the aqueous cleavage of the Si-O bond of Si(OH)2-O in the ring Si(OH)2O(Si(OH)2O)2 (a cluster model of strained SiO2) by water (helped by H3PO4) (extra explicit waters: 3, etchant: 1 M, mechanism: associative) was studied in B3LYP-D4/C-PCM (remark: this method missed its lab check), where its Gibbs energy rise at 25 °C (between the two points that set ωB97M-V's barrier) equals 54.6 kJ/mol.

Si–H bond scission by HF(aq) in the Si(GeH3)2(OH)–H cluster model of SiGe (extra explicit waters: 3, etchant: 1 M, mechanism: associative) was studied in B3LYP-D4/C-PCM (remark: this method missed its lab check), where its Gibbs energy rise at 25 °C (between the two points that set ωB97M-V's barrier) equals 79.7 kJ/mol.

Within B3LYP-D4/C-PCM, Si–O bond cleavage in the low-k organosilicate cluster model Si(CH3)(OH)2–OSiH3 by HF with H3PO4 in aqueous solution (1 M pre-complexed etchant, +3 explicit H2O, associative route) (remark: this method missed its lab check) is found to have a Gibbs energy rise at 25 °C (between the two points that set ωB97M-V's barrier) of 65.1 kJ/mol.

Within B3LYP-D4/C-PCM, the reaction in which water breaks the Si-Cl bond of aqueous Si(OH)3-Cl (model with 3 extra explicit waters, reacting associatively in pure water) (remark: this method missed its lab check) is found to have a Gibbs energy rise at 25 °C (between the two points that set ωB97M-V's barrier) of 44.4 kJ/mol.

Within B3LYP-D4/C-PCM, the aqueous cleavage of the Ge-H bond of GeH(SiH3)F-H (a cluster model of SiGe) by HF (3 further explicit waters, etchant at 1 mol/L, associative path) (remark: this method missed its lab check; ωB97M-V's barriers for Ge and SiGe are far above those from measured etch rates) is found to have a Gibbs energy rise at 25 °C (between the two points that set ωB97M-V's barrier) of 125.8 kJ/mol.

the bond-cleaving attack of F⁻ in water on the Ge–N bond of Ge(OH)3-NH2 (a model cluster for an oxidized Ge nitride surface) (extra explicit waters: 3, etchant: 1 M, mechanism: associative) was studied in B3LYP-D4/C-PCM (remark: this method missed its lab check), where its Gibbs energy rise at 25 °C (between the two points that set ωB97M-V's barrier) equals 37.1 kJ/mol.

Within B3LYP-D4/C-PCM, Si–O bond cleavage in Si(CH3)3-OSi(CH3)3 via acid hydrolysis with H3O⁺ in water (reactants plus 3 explicit H2O, etchant conc. 1 M, direct non-adduct route) (remark: this method missed its lab check; a structure keeps a stray imaginary mode; probably too high, as the hydronium must stay beside the bond) is found to have a Gibbs energy rise at 25 °C (between the two points that set ωB97M-V's barrier) of 94.6 kJ/mol.

Within B3LYP-D4/C-PCM, the aqueous cleavage of the Zn-O bond of Zn(OH)(H2O)2-OIn(OH)2(H2O) (a cluster model of an oxide of In, Ga, Zn or Sn, such as IGZO or ITO) by F⁻ (3 further explicit waters, etchant at 1 mol/L, a path on which the metal first binds the new group) (remark: this method missed its lab check; the metal has fewer neighbors than in many solids, so may react far more easily than its film; the metal may hold too few waters; ωB97M-V's barriers on metals are below measured ones; forms with a further bridge, which can be much lower, were left out) is found to have a Gibbs energy rise at 25 °C (between the two points that set ωB97M-V's barrier) of 33.8 kJ/mol.

the aqueous cleavage of the Si-O bond of Si(OH)-O at a corner of the prism Si6O9, on the edge between its two triangles, whose other corners bear H (a cluster model of SiO2) by F⁻ (extra explicit waters: 3, etchant: 1 M, mechanism: associative) was studied in B3LYP-D4/C-PCM (remark: this method missed its lab check), where its Gibbs energy rise at 25 °C (between the two points that set ωB97M-V's barrier) equals 65.4 kJ/mol.

Within B3LYP-D4/C-PCM, the breaking of the Si-O bond in a cluster model of SiO2, Si(OH)3-OSiH3, on reaction with HF in the aqueous phase (extra explicit waters: 3, etchant: 1 M, mechanism: associative) (remark: this method missed its lab check) is found to have a Gibbs energy rise at 25 °C (between the two points that set ωB97M-V's barrier) of 63.8 kJ/mol.

Within B3LYP-D4/C-PCM, the aqueous cleavage of the Si-Ge bond of SiH2(OH)-GeH3 (a cluster model of SiGe) by water (3 further explicit waters, in pure water, associative path) (remark: this method missed its lab check; ωB97M-V's barriers for Ge and SiGe are far above those from measured etch rates) is found to have a Gibbs energy rise at 25 °C (between the two points that set ωB97M-V's barrier) of 99.2 kJ/mol.

Within B3LYP-D4/C-PCM, the aqueous oxidation of the Si-C bond of Si(OH)3-CH2SiH3 (a cluster model of SiC or SiCO) by H2O2 with F⁻ (stepwise oxidation mechanism, with 3 additional explicit waters, etchant as a preformed complex at 1 M) (remark: this method missed its lab check) is found to have a Gibbs energy rise at 25 °C (between the two points that set ωB97M-V's barrier) of 147.1 kJ/mol.

Within B3LYP-D4/C-PCM, the aqueous oxidation of the Si-Si bond of Si(OH)3-SiH3 (a cluster model of silicon) by H2O2 (4 further explicit waters, etchant at 1 mol/L, multistep oxidation) (remark: this method missed its lab check) is found to have a Gibbs energy rise at 25 °C (between the two points that set ωB97M-V's barrier) of 80.0 kJ/mol.

Within B3LYP-D4/C-PCM, the oxidation of the Si–H bond in the SiGe cluster model Si(GeH3)2(OH)–H by H2O2 in aqueous solution (3 extra explicit H2O, [etchant] = 1 M, multistep oxidation pathway) (remark: this method missed its lab check) is found to have a Gibbs energy rise at 25 °C (between the two points that set ωB97M-V's barrier) of 109.2 kJ/mol.

aqueous-phase B–O cleavage of the borosilicate glass model BF2–OSi(OH)3 by the HF/H3O⁺ combination (1 M pre-complexed etchant, +3 explicit H2O, associative route) was studied in B3LYP-D4/C-PCM (remark: this method missed its lab check; rough, as its top isn't a saddle), where its Gibbs energy rise at 25 °C (between the two points that set ωB97M-V's barrier) equals 76.9 kJ/mol.

aqueous-phase rupture of the Sn–N linkage in Sn(OH)3-NHSn(OH)3, a molecular model of surface-oxidised tin nitride, by water alone (hydrolytic cleavage in neat water with 3 additional explicit waters) was studied in B3LYP-D4/C-PCM (remark: this method missed its lab check; the metal has fewer neighbors than in many solids, so may react far more easily than its film; the metal may hold too few waters; ωB97M-V's barriers on metals are below measured ones; forms with a further bridge, which can be much lower, were left out), where its Gibbs energy rise at 25 °C (between the two points that set ωB97M-V's barrier) equals 53.3 kJ/mol.

the oxidation of the In–As bond in the InAs cluster model In(OH)2(H2O)-AsH2 by H2O2 in aqueous solution (3 extra explicit H2O, [etchant] = 1 M, multistep oxidation pathway) was studied in B3LYP-D4/C-PCM (remark: this method missed its lab check; B3LYP-D4 and ωB97M-V disagree, so the saddle may be misplaced; the metal has fewer neighbors than in many solids, so may react far more easily than its film; the metal may hold too few waters; ωB97M-V's barriers on metals are below measured ones), where its Gibbs energy rise at 25 °C (between the two points that set ωB97M-V's barrier) equals 95.5 kJ/mol.

Within B3LYP-D4/C-PCM, the aqueous oxidation of the Si-Si bond of SiH2(OH)-SiH2PH2 (a cluster model of phosphorus-doped silicon) by peracetic acid (3 extra explicit H2O, [etchant] = 1 M, multistep oxidation pathway) (remark: this method missed its lab check) is found to have a Gibbs energy rise at 25 °C (between the two points that set ωB97M-V's barrier) of 74.9 kJ/mol.

Within B3LYP-D4/C-PCM, the GeF3-GeH3 + H2O2 reaction in water (Ge–Ge bond oxidation, Ge cluster model) (3 extra explicit H2O, [etchant] = 1 M, multistep oxidation pathway) (remark: this method missed its lab check; B3LYP-D4 and ωB97M-V disagree, so the saddle may be misplaced; ωB97M-V's barriers for Ge and SiGe are far above those from measured etch rates) is found to have a Gibbs energy rise at 25 °C (between the two points that set ωB97M-V's barrier) of 49.2 kJ/mol.

the aqueous cleavage of the Si-H bond of Si(GeH3)(OH)2-H (a cluster model of SiGe) by OH⁻ (3 further explicit waters, etchant at 1 mol/L, associative path) was studied in B3LYP-D4/C-PCM (remark: this method missed its lab check), where its Gibbs energy rise at 25 °C (between the two points that set ωB97M-V's barrier) equals 61.2 kJ/mol.

the aqueous cleavage of the Si-C bond of SiF-CH2 at a corner of the cage Si4(CH2)6, whose other corners bear H (a cluster model of SiC) by F⁻ (extra explicit waters: 3, etchant: 1 M, mechanism: associative) was studied in B3LYP-D4/C-PCM (remark: this method missed its lab check), where its Gibbs energy rise at 25 °C (between the two points that set ωB97M-V's barrier) equals 185.9 kJ/mol.

Within B3LYP-D4/C-PCM, Ga–O bond scission in Ga(OH)2(H2O)–OZn(OH)(H2O)2 (cluster model of In-, Ga-, Zn- or Sn-based oxides like IGZO or ITO) by HCl in water (1 M pre-complexed etchant, +3 explicit H2O, new metal-ligand bond forms first) (remark: this method missed its lab check; the metal has fewer neighbors than in many solids, so may react far more easily than its film; the metal may hold too few waters; ωB97M-V's barriers on metals are below measured ones; forms with a further bridge, which can be much lower, were left out) is found to have a Gibbs energy rise at 25 °C (between the two points that set ωB97M-V's barrier) of 42.3 kJ/mol.

the aqueous-phase reaction of F⁻/NH4⁺ with the low-k OSG model cluster Si(OSiH3)3–CH3 that breaks the Si–C bond (direct mechanism with no adduct intermediate, 3 additional explicit waters, preformed etchant complex at 1 mol/L) was studied in B3LYP-D4/C-PCM (remark: this method missed its lab check), where its Gibbs energy rise at 25 °C (between the two points that set ωB97M-V's barrier) equals 209.3 kJ/mol.

Within B3LYP-D4/C-PCM, the reaction in water of the OH⁻ anion with the silicon nitride model compound Si(NH2)3-NHSi(NH2)3 to break the Si–N bond (extra explicit waters: 3, etchant: 1 M, mechanism: associative) (remark: this method missed its lab check; ωB97M-V's Si-N barriers are far below those from measured etch rates) is found to have a Gibbs energy rise at 25 °C (between the two points that set ωB97M-V's barrier) of 79.6 kJ/mol.

Within B3LYP-D4/C-PCM, aqueous-phase hydrolytic Si–Br bond scission facilitated by HF in the Si(SiH3)3–Br cluster representing a halogen-etched Si surface (extra explicit waters: 3, etchant: 1 M, mechanism: associative) (remark: this method missed its lab check; rough, as its top isn't a saddle) is found to have a Gibbs energy rise at 25 °C (between the two points that set ωB97M-V's barrier) of 37.6 kJ/mol.

the aqueous cleavage of the In-N bond of [In(OH)3-NH2]⁻ (a cluster model of InN in an alkali) by HF with H3O⁺ (1 M pre-complexed etchant, +3 explicit H2O, new metal-ligand bond forms first) was studied in B3LYP-D4/C-PCM (remark: this method missed its lab check; the metal has fewer neighbors than in many solids, so may react far more easily than its film; the metal may hold too few waters; ωB97M-V's barriers on metals are below measured ones), where its Gibbs energy rise at 25 °C (between the two points that set ωB97M-V's barrier) equals 50.0 kJ/mol.

the reaction in which water breaks the Si-H bond of aqueous SiH3-H (+3 explicit H2O, pure H2O, direct, no adduct) was studied in B3LYP-D4/C-PCM (remark: this method missed its lab check), where its Gibbs energy rise at 25 °C (between the two points that set ωB97M-V's barrier) equals 142.1 kJ/mol.

the aqueous cleavage of the Si-O bond of SiF2-O in the ring SiF2O(SiH2O)4 (a cluster model of SiO2) by H3PO4 (extra explicit waters: 3, etchant: 1 M, mechanism: associative) was studied in B3LYP-D4/C-PCM (remark: this method missed its lab check), where its Gibbs energy rise at 25 °C (between the two points that set ωB97M-V's barrier) equals 43.2 kJ/mol.

the aqueous cleavage of the Si-Si bond of Si(SiH3)(OH)2-SiH3 (a cluster model of silicon) by HF2⁻ (3 further explicit waters, etchant at 1 mol/L, associative path) was studied in B3LYP-D4/C-PCM (remark: this method missed its lab check), where its Gibbs energy rise at 25 °C (between the two points that set ωB97M-V's barrier) equals 70.0 kJ/mol.

Within B3LYP-D4/C-PCM, the aqueous cleavage of the Si-N bond of Si(NH2)3-NH2 (a cluster model of silicon nitride) by water (helped by H3PO4) (3 further explicit waters, etchant at 1 mol/L, associative path) (remark: this method missed its lab check; ωB97M-V's Si-N barriers are far below those from measured etch rates) is found to have a Gibbs energy rise at 25 °C (between the two points that set ωB97M-V's barrier) of 31.7 kJ/mol.

Within B3LYP-D4/C-PCM, the reaction of the F⁻ anion with SiH2F–GeH3 (model compound for SiGe) that cleaves the Si–Ge linkage in water (extra explicit waters: 3, etchant: 1 M, mechanism: associative) (remark: this method missed its lab check; ωB97M-V's barriers for Ge and SiGe are far above those from measured etch rates) is found to have a Gibbs energy rise at 25 °C (between the two points that set ωB97M-V's barrier) of 60.4 kJ/mol.

the aqueous cleavage of the Ga-N bond of [Ga(OH)3-NH2]⁻ (a cluster model of GaN in an alkali) by HF2⁻ (3 further explicit waters, etchant at 1 mol/L, a path on which the metal first binds the new group) was studied in B3LYP-D4/C-PCM (remark: this method missed its lab check; continuum solvation is poor at so high a charge; the metal has fewer neighbors than in many solids, so may react far more easily than its film; the metal may hold too few waters; ωB97M-V's barriers on metals are below measured ones), where its Gibbs energy rise at 25 °C (between the two points that set ωB97M-V's barrier) equals 16.7 kJ/mol.